Simulation summary

| crystal | space group | case | method | remark | result |
|---|---|---|---|---|---|
| orthorhombic Mo₂Ta₃ | Fmmm | - | TPSS | - | average DOS within approximately ±0.2 eV of the Fermi level 0.816 states/eV per atom |
| rhombohedral S₂Ti₃ | R32 | - | DFT-LDA | doubtful | average DOS within approximately ±0.2 eV of the Fermi level 0.532 states/eV per atom |
| NbWSi2 | Pmmm | at 3 GPa | GGA-PBE | - | average DOS within approximately ±0.2 eV of the Fermi level 0.565 states/eV per atom; Fermi velocity averaged over the Fermi surface 6.384 10⁵ m/s |
| tetragonal Ge₂La₂Mg | P4/mbm | - | LAK | - | average DOS within approximately ±0.2 eV of the Fermi level 0.295 states/eV per atom |
| cubic Se₃W | Pm3̄m | - | GGA-PBEsol | - | average DOS within approximately ±0.2 eV of the Fermi level 0.684 states/eV per atom |
| cubic GdLaPd₄ | F4̄3m | biaxially strained by +2% in the (001) plane | r²SCAN | doubtful | average DOS within approximately ±0.2 eV of the Fermi level 0.327 states/eV per atom; spin polarisation of the electronic states near the Fermi level 9.90 % |
| rhombohedral Fe₃O₆Se | R3 | - | r²SCAN | - | average DOS within approximately ±0.2 eV of the Fermi level 0.862 states/eV per atom; spin polarisation of the electronic states near the Fermi level -12.58 %; largest single-site spin moment (m_max) 3.887 Bohr magnetons |
| orthorhombic SiTi | Cmmm | - | GGA-PBEsol | - | average DOS within approximately ±0.2 eV of the Fermi level 0.570 states/eV per atom |
| monoclinic CN₄Ta₄V | Cm | uniaxial strain ε = -1.5% along [001] | r²SCAN | - | average DOS within approximately ±0.2 eV of the Fermi level 0.389 states/eV per atom; ΔE vs. the undeformed cell 3.960 meV/atom; σ (uniaxial, tension positive) -7.729 GPa |
| HfNb | Cm | - | r²SCAN | - | average DOS within approximately ±0.2 eV of the Fermi level 1.292 states/eV per atom |
| MnP-type PdGe | Pnma | -1% biaxial strain in the (010) plane | optB88-vdW | - | average DOS within approximately ±0.2 eV of the Fermi level 0.279 states/eV per atom |
| CoNi2Si6 | Immm | -2.4% biaxial strain in the (001) plane | GGA-PBE | - | average DOS within approximately ±0.2 eV of the Fermi level 0.137 states/eV per atom |
| Rh | Fm-3m | at 6 GPa | GGA-PBE | - | average DOS within approximately ±0.2 eV of the Fermi level 1.137 states/eV per atom; Fermi velocity averaged over the Fermi surface 6.939 10⁵ m/s |
| V3NbC3Si | Immm | - | GGA-PBE | - | average DOS within approximately ±0.2 eV of the Fermi level 0.709 states/eV per atom |
| cubic CoV₃ | Pm3̄n | biaxially strained by +1.6% in the (001) plane | WC | doubtful | average DOS within approximately ±0.2 eV of the Fermi level 0.784 states/eV per atom |
| trigonal NbS₂Se₄Ti₂ | P3m1 | constrained to the Ti₂VS₂Se₄ lattice | DFT-LDA | - | average DOS within approximately ±0.2 eV of the Fermi level 0.431 states/eV per atom |
| orthorhombic BaNiOSe | Cmcm | - | GGA-PBE | - | average DOS within approximately ±0.2 eV of the Fermi level 0.702 states/eV per atom |
| hexagonal CTa | P6₃/mmc | - | GGA-PBEsol | - | average DOS within approximately ±0.2 eV of the Fermi level 0.415 states/eV per atom |
| orthorhombic Ru₃Si₃VZr₂ | Amm2 | +3.6% [100]/[010] shear strain | RPBE | - | average DOS within approximately ±0.2 eV of the Fermi level 0.616 states/eV per atom; spin polarisation of the electronic states near the Fermi level 24.50 %; largest single-site spin moment (m_max) 1.086 Bohr magnetons |
| trigonal Al₂CuPt | P3̄m1 | - | GGA-PBEsol | - | average DOS within approximately ±0.2 eV of the Fermi level 0.397 states/eV per atom; Fermi velocity averaged over the Fermi surface 8.584 10⁵ m/s |
| trigonal CGePbSn | P3m1 | - | GGA-PBE | - | average DOS within approximately ±0.2 eV of the Fermi level 0.313 states/eV per atom |
| hexagonal As₂Cl₂NbSc | P6̄m2 | - | GGA-PBE | - | average DOS within approximately ±0.2 eV of the Fermi level 0.645 states/eV per atom |
| rhombohedral CGePbSe | R3m | - | DFT-LDA | - | average DOS within approximately ±0.2 eV of the Fermi level 0.359 states/eV per atom; Fermi velocity averaged over the Fermi surface 7.821 10⁵ m/s |
| monoclinic Bi₂In₂Pd₃ | C2/m | constrained to the Ni₃In₂Bi₂ lattice | DFT-LDA | - | average DOS within approximately ±0.2 eV of the Fermi level 0.388 states/eV per atom |